DFT results

| compound | symmetry | case | functional | remark | result |
|---|---|---|---|---|---|
| Ta | Im-3m | impurity-diffusion jump of one tin atom into a neighboring tantalum vacancy, migration path of 2.86 Å, initial-to-final site vector (0.5, 0.5, 0.5) in crystal coordinates | PBEsol + a wind-force scattering model | the same calculation in r2SCAN missed its lab check; its sign is often wrong in transition metals | electromigration wind-force coefficient K, Z*<sub>wind</sub> × ρ, with j parallel to the jump vector (negative = force in the direction of electron flow) 103 μΩ cm |
| amorphous Si3N4 with 4.3 NH2 and 4.3 NH per nm² | - | bis(2,4-dimethylpentadienyl)ruthenium adsorbed on a full inhibitor layer of acetylacetone (enol) (bound by Hacac + NH2* → C5H7O2* + NH3; 3.4 per nm²), less one molecule per cell,, 1.16 nm² cell | optB88-vdW//r²SCAN+rVV10 | not checked against measurements; one patch of a glass that a learned potential made; the slab has a lower form | molecular ΔE<sub>ads</sub> (negative for binding) -1.18 eV |
| (21-31) twin in WC-type TaN | - | - | r²SCAN | not checked against measurements | work of separation relative to the crystal's relaxed free surfaces 3.83 J/m2; ideal brittle fracture energy of the perfect lattice on the GB planes 6.72 J/m2 |
| Ti(N(CH3)2)(NH3)Cp adsorbed on N/Ti-terminated TiN(100) | - | - | rev-vdW-DF2 | this method missed its lab check | formation energy ΔE<sub>f</sub> with respect to solid titanium and gaseous CH<sub>4</sub>, NH<sub>3</sub> and H<sub>2</sub> 4.46 eV |
| alpha-quartz SiO<sub>2</sub> | - | H in an interstitial position complexed with a C substitutional on Si, most stable geometry for each charge state | HSE | not checked against measurements | transition level ε(+/-) measured from the VBM 4.91 eV; pressure derivative of the (+1/-1) level position above the valence-band maximum 50 meV/GPa; shift per unit pressure of the (+1/-1) trap depth measured from the conduction band edge, E<sub>C</sub> − E<sub>T</sub> 55 meV/GPa |
| removal of one oxygen atom from an isolated OsO<sub>2</sub>F<sub>2</sub> molecule to leave OsOF<sub>2</sub> | - | - | CCSD(T)//ωB97X-D3(BJ) | not checked against measurements; some of this molecule's thresholds have a large triples correction | ΔE<sub>diss</sub>(0 K) 4.68 eV |
| polar Pca2₁ phase of Hf<sub>0.5</sub>Zr<sub>0.5</sub>O<sub>2</sub> with 6.25 cat.% Cd and compensating vacancies on 3.12% of O sites | - | unstressed, one Hf<sub>15</sub>Zr<sub>15</sub>Cd<sub>2</sub>O<sub>62</sub> special quasi-random structure, single-domain, long axis labelled 1, positive 3 along the polarization relative to the fluorite parent phase | HSE | not checked against measurements | piezoelectric coefficient e<sub>33</sub> -0.95 C m⁻²; piezoelectric coefficient e<sub>31</sub> -1.38 C m⁻²; piezoelectric coefficient e<sub>32</sub> -1.42 C m⁻²; piezoelectric coefficient e<sub>15</sub> -0.19 C m⁻²; piezoelectric coefficient e<sub>24</sub> 0.49 C m⁻² |
| AlN | - | H in an interstitial position complexed with a N vacancy, charge -1, spin 1/2, about C1 symmetry, nucleus: Al with 1 H at 1.65 Å and 3 N at 1.94 to 1.96 Å, 3.08 Å from the atom with the most spin, mean of 2 alike | HSE | the isotropic part lacks core polarization | smallest-magnitude principal component of A(²⁷Al) 86.5 MHz; intermediate-magnitude principal value of the ²⁷Al hyperfine tensor 88.5 MHz; ²⁷Al principal hyperfine constant A<sub>ii</sub> (largest in magnitude) 116 MHz |